Simulation summary

crystal	case	method	remark	spin-up minus spin-down s-electron count in the atomic PAW sphere [electrons]	p-projected spin density integrated over the atomic PAW sphere [electrons]	local d spin magnetization in the PAW sphere [electrons]
a-InGaZnO4 (cooling rate 270 K/ps)	Ga atom (neighbours O at 1.82, 1.86 and 1.91 Å; nearest metal Zn at 2.87 Å; 2.62 Å from the defect) with the most spin in its sphere at an O vacancy holding one H (charge 0; as H on metal; the missing O was bonded to 1 In, 1 Ga and 2 Zn; nearest metals Ga at 1.8 Å, Zn at 2.1 Å, In at 2.4 Å, Zn at 2.6 Å and Ga at 2.6 Å)	LAK on r²SCAN geometries	a learned potential made the glass; this form is never the stable one in HSE06	0.060	0.087	0.012